DFT results

full-Heusler YPd2Pb (structure optimized with r2SCAN) was studied in DFT (r2SCAN) (remark: the lattice has imaginary phonons at 295 K in one or more functionals), where its product ρλ of resistivity and mean free path (constant mean free path) equals 13.2 ×10⁻¹⁶ Ω m². C14 Laves phase ZrRe2 (structure optimized with r2SCAN) was studied in hybrid DFT (HSE06), where its product ρλ of resistivity and mean free path (constant mean free path, along a) equals 12.9 ×10⁻¹⁶ Ω m², its product ρλ of resistivity and mean free path (constant mean free path, along c) equals 10.5 ×10⁻¹⁶ Ω m² and its product ρλ of resistivity and mean free path (constant mean free path, from the conductivity's mean over directions) equals 12.0 ×10⁻¹⁶ Ω m². Within r2SCAN with spin–orbit coupling, SrAu5 (P6/mmm, No. 191) (structure optimized with r2SCAN) is found to have a product ρλ of resistivity and mean free path (constant mean free path, along a) of 19.8 ×10⁻¹⁶ Ω m², a product ρλ of resistivity and mean free path (constant mean free path, along c) of 9.47 ×10⁻¹⁶ Ω m² and a product ρλ of resistivity and mean free path (constant mean free path, from the conductivity's mean over directions) of 14.5 ×10⁻¹⁶ Ω m². Within DFT (r2SCAN), Nb2OsB2 (P4/mnc, No. 128) (structure optimized with r2SCAN) is found to have a product ρλ of resistivity and mean free path (constant mean free path, along a) of 18.2 ×10⁻¹⁶ Ω m², a product ρλ of resistivity and mean free path (constant mean free path, along c) of 16.4 ×10⁻¹⁶ Ω m² and a product ρλ of resistivity and mean free path (constant mean free path, from the conductivity's mean over directions) of 17.6 ×10⁻¹⁶ Ω m². Within DFT-PBEsol, HfNiSi (Pnma, No. 62) (r2SCAN-relaxed structure, b < a < c) is found to have a product ρλ of resistivity and mean free path (constant mean free path, along a) of 112 ×10⁻¹⁶ Ω m², a product ρλ of resistivity and mean free path (constant mean free path, along b) of 90.4 ×10⁻¹⁶ Ω m², a product ρλ of resistivity and mean free path (constant mean free path, along c) of 97.8 ×10⁻¹⁶ Ω m² and a product ρλ of resistivity and mean free path (constant mean free path, from the conductivity's mean over directions) of 99.2 ×10⁻¹⁶ Ω m². Ta3Al2C (P4132) (r2SCAN structure) was studied in LAK, where its product ρλ of resistivity and mean free path (constant mean free path) equals 33.2 ×10⁻¹⁶ Ω m². Within DFT (r2SCAN), LaPd2As2 (I4/mmm) (r2SCAN structure) is found to have a product ρλ of resistivity and mean free path (constant mean free path, along a) of 22.0 ×10⁻¹⁶ Ω m², a product ρλ of resistivity and mean free path (constant mean free path, along c) of 14.6 ×10⁻¹⁶ Ω m² and a product ρλ of resistivity and mean free path (constant mean free path, from the conductivity's mean over directions) of 18.9 ×10⁻¹⁶ Ω m². Within r2SCAN (VASP), L12 LaSn3 (Pm-3m) (remark: not checked against measurements; the lattice has imaginary phonons at 295 K in one or more functionals) is found to have a product ρλ of resistivity and mean free path (constant mean free path) of 9.11 ×10⁻¹⁶ Ω m². Within DFT-PBEsol, Hf3Ni2Si3 (Cmcm, No. 63) (r2SCAN-relaxed structure, a < b < c) is found to have a product ρλ of resistivity and mean free path (constant mean free path, along a) of 28.0 ×10⁻¹⁶ Ω m², a product ρλ of resistivity and mean free path (constant mean free path, along b) of 16.0 ×10⁻¹⁶ Ω m², a product ρλ of resistivity and mean free path (constant mean free path, along c) of 15.6 ×10⁻¹⁶ Ω m² and a product ρλ of resistivity and mean free path (constant mean free path, from the conductivity's mean over directions) of 18.5 ×10⁻¹⁶ Ω m². Within hybrid DFT (HSE06), Ta5N6 (P6_3/mcm, No. 193) (structure optimized with r2SCAN) is found to have a product ρλ of resistivity and mean free path (constant mean free path, along a) of 21.7 ×10⁻¹⁶ Ω m², a product ρλ of resistivity and mean free path (constant mean free path, along c) of 13.7 ×10⁻¹⁶ Ω m² and a product ρλ of resistivity and mean free path (constant mean free path, from the conductivity's mean over directions) of 18.2 ×10⁻¹⁶ Ω m². Li2Ni12P7 (P-6, No. 174) (structure optimized with r2SCAN) was studied in DFT (r2SCAN), where its product ρλ of resistivity and mean free path (constant mean free path, along a) equals 25.4 ×10⁻¹⁶ Ω m², its product ρλ of resistivity and mean free path (constant mean free path, along c) equals 11.9 ×10⁻¹⁶ Ω m² and its product ρλ of resistivity and mean free path (constant mean free path, from the conductivity's mean over directions) equals 18.5 ×10⁻¹⁶ Ω m². Within hybrid DFT (HSE06), B2 RhAl (structure optimized with r2SCAN) is found to have a product ρλ of resistivity and mean free path (constant mean free path) of 18.5 ×10⁻¹⁶ Ω m². Within DFT-PBEsol, YNiP (P6_3/mmc, No. 194) (structure optimized with r2SCAN) is found to have a product ρλ of resistivity and mean free path (constant mean free path, along a) of 14.6 ×10⁻¹⁶ Ω m², a product ρλ of resistivity and mean free path (constant mean free path, along c) of 19.6 ×10⁻¹⁶ Ω m² and a product ρλ of resistivity and mean free path (constant mean free path, from the conductivity's mean over directions) of 16.0 ×10⁻¹⁶ Ω m². SrZn2Ge2 (I4/mmm) (r2SCAN structure) was studied in DFT (r2SCAN), where its product ρλ of resistivity and mean free path (constant mean free path, along a) equals 27.1 ×10⁻¹⁶ Ω m², its product ρλ of resistivity and mean free path (constant mean free path, along c) equals 39.3 ×10⁻¹⁶ Ω m² and its product ρλ of resistivity and mean free path (constant mean free path, from the conductivity's mean over directions) equals 30.3 ×10⁻¹⁶ Ω m². Within r2SCAN with spin–orbit coupling, SrRh6As4 (P-6m2, No. 187) (structure optimized with r2SCAN) is found to have a product ρλ of resistivity and mean free path (constant mean free path, along a) of 19.1 ×10⁻¹⁶ Ω m², a product ρλ of resistivity and mean free path (constant mean free path, along c) of 19.8 ×10⁻¹⁶ Ω m² and a product ρλ of resistivity and mean free path (constant mean free path, from the conductivity's mean over directions) of 19.3 ×10⁻¹⁶ Ω m². RhZn13 (C2/m, No. 12) (structure relaxed with r2SCAN, axes chosen so that a > b > c) was studied in DFT (r2SCAN), where its product ρλ of resistivity and mean free path (constant mean free path, from the conductivity's mean over directions) equals 15.5 ×10⁻¹⁶ Ω m².